According to DFT (r2SCAN), theta-CuGa2 in P4/mmm has a net magnetic moment μ of 0.00 Bohr magnetons per atom.

At the r2SCAN+rVV10 level, PNTe in No. 2 shows a cell volume per atom of 21.6 Å3/atom.

At the HSE06, with r2SCAN's spin-orbit correction level, MgZn3Se4 in No. 31 shows a theoretical absorber band gap in the cell of 2.61 eV.

At the DFT (r2SCAN) level, BaSr5As3 in No. 1 (remark: the magnetic order is undecided) shows a net magnetic moment μ of 0.07 Bohr magnetons per atom.

At the r2SCAN+rVV10 level, Ba2Hg6Sc3CrOs4O24 in No. 148 shows a shear modulus of elasticity of 73 GPa and a Young's modulus of 193 GPa.

At the r2SCAN+rVV10 level, MoSe3 in C2 shows a theoretical minimum direct band gap of 0.92 eV.

According to hybrid DFT (HSE06), MgAl2Se4 in No. 62 has a theoretical minimum direct band gap of 3.13 eV.

According to r2SCAN+rVV10, the (1 1 2) surface plane of CdZn2BAs4 in No. 121 has an E_surf of 0.37 J/m^2.

According to r2SCAN+rVV10, Be4P2Te in P42/nmc has a cell volume per atom of 15.6 Å3/atom.

According to DFT (r2SCAN), the (01-18) surface plane of CoB in No. 166 (no spin) has an E_surf of 2.41 J/m^2.

According to hybrid DFT (HSE06), BaLaGaReO6 in No. 215 has a net magnetic moment μ of 0.15 Bohr magnetons per atom.

At the DFT (r2SCAN) level, the (1 0 0) surface plane of Sr3Sc2O6 in No. 63 shows an E_surf of 0.86 J/m^2.

At the r2SCAN+rVV10 level, Ni2InSb3 in No. 11 shows a ρ of 8.00 g/cm3, an energy relative to the most stable decomposition products of 58 meV/atom, a cohesion energy of 3.67 eV per atom and an electronic density of states at the Fermi level N(E_F) of 0.33 per eV per atom.

According to DFT (r2SCAN), ScTi2N2 in No. 71 has a cell volume per atom of 12.3 Å3/atom.

At the r2SCAN+U level, GaTi3O6 in Pmma shows a cell volume per atom of 11.4 Å3/atom.

At the DFT (r2SCAN) level, TaNb2C3 in P63/mcm shows a ρ of 9.98 g/cm3, an energy relative to the most stable decomposition products of 6 meV/atom, a cohesion energy of 7.94 eV per atom and an electronic density of states at the Fermi level N(E_F) of 0.21 per eV per atom.

According to DFT (r2SCAN), VMo2Cr in No. 166 has a net magnetic moment μ of 0.00 Bohr magnetons per atom.

According to DFT (r2SCAN), ZnAl2Si2 in No. 51 has a formation enthalpy of 0.03 eV per atom.

At the hybrid DFT (HSE06) level, NaAlO2 in No. 122 shows a theoretical band gap of 5.96 eV.

According to a learned potential, on a structure that the potential relaxed and DFT didn't, Ni2ScS4 in No. 74 has a volume of the MLFF-optimized structure without DFT optimization of 17.42 Å3/atom, a MLIP formation energy (MLIP-relaxed structure, no DFT relaxation) of -0.920 eV per atom and a MLP-predicted formation energy with respect to competing phases for a structure relaxed by the MLP only, without DFT of 159 meV/atom.

According to PBEsol+DMFT at 600 K with a fixed double counting, paramagnetic, Ti6MnC6N in R-3 (double counting: fixed, bands: pbesol, kelvin: 600) has a DMFT-calculated electronic gap of the paramagnet of 0.0 eV, a largest dynamically screened local magnetic moment along a single axis in the paramagnetic phase (DMFT) of 1.72 μ_B and a largest equal-time local moment along one axis in DMFT of 2.43 μ_B.

According to DFT (r2SCAN), CoAgGe in No. 139 has a cell volume per atom of 15.4 Å3/atom.

At the DFT (r2SCAN) level, Y2RuO5 in No. 62 shows a maximum local magnetic moment of 1.08 μ_B, a saturation magnetisation μ_0M_s of 0.00 T and an energy change from FM to the most stable non-FM ordering of -58 meV per magnetic atom.

According to DFT (r2SCAN), HfMnNiZn2Ge4 in No. 25 has a formation enthalpy of -0.13 eV per atom.